DFT (PBE) gives CsTl3Pb4Br12 (space group Pm) (remark: doubtful: the cell and its end members may not have kept one structure) an energy of mixing from CsPbBr3 and TlPbBr3 in the Pnma structure of 2.343 meV/atom.